Computed values

When N-on-O substitutional defect near the amorphous Al2O3/amorphous InGaZn4O7 heterointerface (layer: amorphous Al2O3, distance from interface 1: 2.3 Å, bonded atoms: 4 Al) is calculated with HSE06 (remark: one site in one model; includes a wider rearrangement of the stack; not converged with the cell's size; this method missed its lab check), the transition level above valence band of amorphous InGaZn4O7 (+4/0) is 1.86 eV, the transition level below conduction band of amorphous InGaZn4O7 (+4/0) is 0.62 eV, the transition level above valence band of amorphous Al2O3 (+4/0) is 1.83 eV and the transition level below conduction band of amorphous Al2O3 (+4/0) is 3.60 eV.
When a Ga atom (bonded to 5 O at 1.86 to 2.14 Å) in amorphous gallium zinc oxide with an atomic Ga:Zn ratio of 5:1 (non-defective cell, melt-quench realization 7) is calculated with LAK on r2SCAN geometries (remark: such values missed their lab check; a learned potential made the glass), the quadrupole coupling C_Q of ⁷¹Ga is 22.7 MHz.
We ran r2SCAN on H in an interstitial position in amorphous In-Ga-Sn-Zn oxide (In:Ga:Sn:Zn = 2:1:1:2) (charge +1, H bonded to an O whose neighbours are Zn at 2.10 Å, Zn at 2.11 Å, In at 2.25 Å, next O at 1.95 Å from the H) (remark: a learned potential made the glass; this method's wavenumbers just missed their lab check) and found that its harmonic O-H stretch wavenumber is 3532 cm-1, its O-H bond length is 0.975 Å and its Bader charge of H is 0.58 e.
When volume diffusion of indium in ruthenium is calculated with RPBE (remark: the same calculation in r2SCAN missed its lab check), the migration barrier of the pair of substitutional In and a vacancy on Ru sites is 2.29 eV.